DFT results

When PbZn5S6 (P3m1) is calculated with r2SCAN, the electron effective mass is 0.92 m_e.
We ran HISS on ZrTeHI (R3m) and found that its electron effective mass is 0.63 m_e.
When delafossite InAgO2 (R-3m) is calculated with r2SCAN, the electron effective mass is 0.31 m_e.
When 1T-HfS2 (+2% uniaxial strain along [0001]) is calculated with vdW-DF-C09, the electron effective mass is 0.51 m_e.
When CH3I (P21/c) is calculated with rVV10 (remark: doubtful), the electron effective mass is 1.73 m_e.
When AlAgGeS4 (I-4) (-1% uniaxial strain along [001]) is calculated with r2SCAN (remark: doubtful), the electron effective mass is 1.74 m_e.
When ordered MgW0.5Mo0.5N2 (P-6m2) is calculated with SCAN+rVV10, the electron effective mass is 0.60 m_e.
When CuK2C2O6 (Fdd2) is calculated with PBEsol (remark: doubtful), the electron effective mass is 4.67 m_e.
We ran PBEsol on Ga2Y2Sc3N7 (R3m) and found that its electron effective mass is 0.33 m_e.
We ran HSE06+D3 on CO2 (Pbcn) (at 1.5 GPa) and found that its electron effective mass is 0.71 m_e.
When MnCs2F4 (I4/mmm) is calculated with PBEsol (remark: not the ground state; doubtful), the electron effective mass is 2.67 m_e.
We ran r2SCAN+D3(BJ) on brownmillerite In2Ba2O5 (+1% uniaxial strain along [010]) and found that its electron effective mass is 0.27 m_e.